DFT results

When a shorted capacitor of polar (Pca21) Hf0.5Zr0.5O2 (001) between Ti-ended TiN(111) electrodes (8 cation planes thick, ordered alloy, rock-salt TiN strained to fit the film, single domain, polarization counted from cubic fluorite, with Si in place of all the outermost cations at its top interface, polarized away from the top interface) is calculated with LDA on r²SCAN+rVV10 geometries (remark: the same calculation in HSE06 missed its lab check; an interface reacted; the film became distorted at an interface), the electron barrier (interface that the polarization points away from) is 1.34 eV, the electron barrier (interface that the polarization points toward) is 0.21 eV, the hole barrier (interface that the polarization points away from) is 2.65 eV and the hole barrier (interface that the polarization points toward) is 3.78 eV. We ran r²SCAN+rVV10 on a short-circuited metal-insulator-metal stack (metal: Mo(110), insulator: wurtzite Al₀.₆₇Sc₀.₃₃N(0001)) (8 cation planes thick, ordered alloy with zigzag chains of the rarer cation, at -1% biaxial strain, bcc Mo strained to fit the film, abrupt single-domain model) (remark: not checked against measurements) and found that its lower principal strain of the electrode to fit the film (positive if tensile) is -5.3 % and its higher principal strain of the electrode to fit the film (positive if tensile) is 2.6 %. When the AlH(CH₂)(CH₃) + HF abstraction channel of the gas-phase F + AlH(CH₃)₂ reaction is calculated with r²SCAN-D4//ωB97X-D3(BJ), the reaction enthalpy at 298 K is -161.3 kJ/mol. When an unsupported (101) slab of rutile GeO₂ (space group P42/mnm) containing 10 cation layers (before adsorption) is calculated with one-shot HSE06 on r²SCAN+rVV10 orbitals and geometries (remark: not checked against measurements; the k-mesh can miss a band edge), the ionisation energy (mean of both faces) is 8.66 eV, the electron affinity (mean of both faces) is 5.22 eV and the theoretical band gap (counting any surface states) is 3.5 eV.